First-principles data

We ran r²SCAN on BaGeSiZn$_{2}$ (Imm2) and found that its cell volume per atom is 21.2 A^3/atom.

We ran HSE12+SOC on Cd$_{2}$Ga$_{3}$SiY$_{6}$ (I4mm) and found that its cell volume per atom is 23.6 A^3/atom.

When HfMo$_{2}$O$_{8}$ (hafnium molybdate) (P$\bar{3}$m1) is calculated with HSE06+D3, the cell volume per atom is 16.3 A^3/atom.

We ran HSE06 on Ga$_{5}$In$_{2}$N$_{7}$ (R3m) and found that its cell volume per atom is 12.5 A^3/atom.

When F$_{6}$MoSr (C2/m) (biaxial ε$_{∥}$ = +0.75%, (100) plane) is calculated with PBEsol, the cell volume per atom is 14.5 A^3/atom.

We ran r²SCAN on AgAu$_{2}$In$_{6}$Ni$_{3}$ (R$\bar{3}$) (biaxial ε$_{∥}$ = +3%, (0001) plane) and found that its cell volume per atom is 20.5 A^3/atom.

When ZrTiNi2Ge4 (P4mm) is calculated with r2SCAN+rVV10, the cell volume per atom is 15.2 A^3/atom.

When H$_{2}$PtZr$_{2}$ (I4/mmm) is calculated with HISS, the cell volume per atom is 12.9 A^3/atom.